DFT results

initially bare Si0.5Ge0.5(100), with buckled dimers (p(2×2)), after adsorbing 4.9 Br per nm², 1.23 nm² cell | r2SCAN+rVV10 (remark: from a provisional projection; one random arrangement of the alloy) | mean ICOHP of the intact back bonds to Ge, Si before the modification (surface Ge bonded to 1 Br of the added atoms): -4.69 eV | mean ICOHP of the intact back bonds to Ge, Si after the modification (surface Ge bonded to 1 Br of the added atoms): -5.01 eV